First-principles data

crystal & space group & system & method & result \\
\hline
La2GeMoO8 & I-4 & - & DFT-HSE06 & energy of formation -2.71 eV per atom \\
Ca₂Co₄B₄ON & Cmmm, No. 65 & uniaxial [100] strain of +2.4% & r²SCAN+rVV10 & volume 10.3 Å³ per atom \\